DFT results

We ran r2SCAN meta-GGA on Co0.63Ni0.23Hf0.14 glass (remark: a learned potential made the glass; some cells are partly ordered) and found that its phonon heat capacity C_v(100 K) in the harmonic approximation is 0.195 kJ/(kg K), its phonon heat capacity C_v(150 K) in the harmonic approximation is 0.253 kJ/(kg K), its phonon heat capacity C_v(200 K) in the harmonic approximation is 0.282 kJ/(kg K), its phonon heat capacity C_v(250 K) in the harmonic approximation is 0.297 kJ/(kg K), its phonon heat capacity C_v(300 K) in the harmonic approximation is 0.306 kJ/(kg K) and its phonon heat capacity C_v(400 K) in the harmonic approximation is 0.316 kJ/(kg K). We ran r2SCAN+rVV10 on amorphous Si0.5Mg0.27Al0.23Ox (remark: a learned potential made the glass) and found that its mean Born effective charge of aluminum is 2.68 e, its mean Born effective charge of magnesium is 2.05 e, its mean Born effective charge of oxygen is -1.69 e and its mean Born effective charge of silicon is 3.11 e. We ran r2SCAN+rVV10 on amorphous Si0.5Ba0.33Ti0.17Ox (remark: a learned potential made the glass) and found that its κ_min (Cahill-Pohl, 300 K) is 0.77 W/m-K, its Cahill-Pohl lower limit to the thermal conductivity at high T is 0.84 W/m-K, its P-wave velocity V_P is 4.47 km/s and its shear wave velocity is 2.38 km/s. We ran r2SCAN+rVV10 on amorphous Zr0.61Nb0.39Ox (remark: a learned potential made the glass) and found that its mass density is 5.20 g/cc. We ran r2SCAN+rVV10 on amorphous As17Ge15Sb5Te63 (remark: a learned potential made the glass; its conductivities tend to be high) and found that its κ_min (Cahill-Pohl, 300 K) is 0.25 W/m-K, its Cahill-Pohl lower limit to the thermal conductivity at high T is 0.25 W/m-K, its P-wave velocity V_P is 2.27 km/s and its shear wave velocity is 1.25 km/s. We ran r2SCAN+rVV10 on amorphous Ta50Bi30Al12Nb8 oxide (remark: a learned potential made the glass) and found that its phonon heat capacity C_v(500 K) in the harmonic approximation is 0.345 kJ/(kg K) and its phonon heat capacity C_v(600 K) in the harmonic approximation is 0.357 kJ/(kg K). When amorphous Si0.39La0.31Zr0.3Ox is calculated with r2SCAN+rVV10 (remark: a learned potential made the glass), the κ_min (Cahill-Pohl, 300 K) is 0.89 W/m-K, the Cahill-Pohl lower limit to the thermal conductivity at high T is 0.99 W/m-K, the P-wave velocity V_P is 5.03 km/s and the shear wave velocity is 2.64 km/s. When amorphous silicon aluminum oxynitride (Si0.53Al0.47O1.586N0.119) is calculated with r2SCAN+rVV10 (remark: a learned potential made the glass; this method failed its lab check; its conductivities tend to be low), the Allen–Feldman thermal conductivity κ_AF at T = 100 K is 0.472 W/m-K, the Allen–Feldman thermal conductivity κ_AF at T = 150 K is 0.699 W/m-K, the Allen–Feldman thermal conductivity κ_AF at T = 200 K is 0.865 W/m-K, the Allen–Feldman thermal conductivity κ_AF at T = 250 K is 0.987 W/m-K, the Allen–Feldman thermal conductivity κ_AF at T = 400 K is 1.20 W/m-K and the Allen–Feldman thermal conductivity κ_AF at T = 500 K is 1.27 W/m-K. We ran r2SCAN+rVV10 on amorphous SiNH (atomic ratio Si:N:H = 45:15:40, density 2.065 g/cm³) (remark: a learned potential made the glass) and found that its pressure P is 3.1 GPa. We ran r2SCAN+rVV10 on amorphous aluminum magnesium oxynitride (Al0.53Mg0.47O1.137N0.086) (remark: a learned potential made the glass) and found that its κ_min (Cahill-Pohl, 300 K) is 1.4 W/m-K, its Cahill-Pohl lower limit to the thermal conductivity at high T is 1.8 W/m-K, its P-wave velocity V_P is 8.00 km/s and its shear wave velocity is 4.34 km/s. We ran r2SCAN+rVV10 on amorphous Si0.8B0.2Ox (remark: a learned potential made the glass; the cells have voids) and found that its phonon heat capacity C_v(500 K) in the harmonic approximation is 1.00 kJ/(kg K) and its phonon heat capacity C_v(600 K) in the harmonic approximation is 1.08 kJ/(kg K). When amorphous Hf0.48Y0.25La0.18Al0.09Ox is calculated with r2SCAN+rVV10 (remark: a learned potential made the glass; this method failed its lab check; its conductivities tend to be low), the thermal conductivity (Allen-Feldman, 300 K) is 0.798 W/m-K and the thermal diffusivity coefficient at 300 K is 0.332 mm²/s. When amorphous Se0.79As0.21 is calculated with r2SCAN+rVV10 (remark: a learned potential made the glass), the mass density is 4.27 g/cc. When amorphous Zn68W20Ge12 oxide is calculated with r2SCAN+rVV10 (remark: a learned potential made the glass), the high-frequency relative permittivity (ε_∞) is 3.88 and the zero-frequency dielectric constant is 13.9. We ran r2SCAN+rVV10 on amorphous Bi0.55Zr0.23Ta0.22Ox (remark: a learned potential made the glass; this method failed its lab check; its conductivities tend to be low) and found that its Allen–Feldman thermal conductivity κ_AF at T = 100 K is 0.308 W/m-K, its Allen–Feldman thermal conductivity κ_AF at T = 150 K is 0.418 W/m-K, its Allen–Feldman thermal conductivity κ_AF at T = 200 K is 0.500 W/m-K, its Allen–Feldman thermal conductivity κ_AF at T = 250 K is 0.558 W/m-K, its Allen–Feldman thermal conductivity κ_AF at T = 400 K is 0.649 W/m-K and its Allen–Feldman thermal conductivity κ_AF at T = 500 K is 0.677 W/m-K. We ran r2SCAN+rVV10 on amorphous Sn13Se87 (remark: a learned potential made the glass; this method failed its lab check; its conductivities tend to be low) and found that its Allen–Feldman thermal conductivity κ_AF at T = 600 K is 0.130 W/m-K.